Formula, Symmetry, System, Method, Result
SrGa₂Se₂Te₂, Cccm, "Cl_Se center, 1 out of 8", MACE-MPA-0 (machine-learned potential), ΔE_sub -0.55 eV
NiSiP₂, P3m1, -, PET-OMat-S (machine-learned potential), K0 103 GPa
zirconium zinc nitride Zr₂ZnN, P6₃/mmc, "neutral V_Zr center, supercell of 32 atoms", GGA-PBEsol, N(E) within ~0.4 eV of EF 0.550 states/eV per atom
InSn5O3F3Br3, P1, close pair, HSE, calculated widest band gap in the vicinity of the Fermi level 2.408 eV; calculated highest occupied to lowest unoccupied eigenvalue gap 2.408 eV